When monoclinic AlAsPSb (Cm, monoclinic) is calculated with DFT-PBEsol, the density of states within about 0.4 eV of the Fermi level is 0.193 states/eV per atom.

When trigonal Ba2Fe3O9Sr (P-3m1, trigonal) (sheared by +1.5% between the [11-20] and [1-100] axes) is calculated with DFT-r2SCAN (remark: doubtful: the cells may differ in a second way, such as a distortion that only some of them made, so their differences needn't come from the stated change), the shortest distance from Fe to its first shell of neighbours is 1.873 Å and the longest distance from Fe to its first shell of neighbours is 2.063 Å.

We ran DFT-PBEsol on monoclinic Ag3Cu4Rh (P2/m, monoclinic) and found that its volume is 13.7 Å³ per atom.

We ran revTPSS on rhombohedral InO4ScZn (R3m, rhombohedral) ((0001)-plane biaxial strain: -2%) and found that its calculated smallest direct gap is 1.862 eV.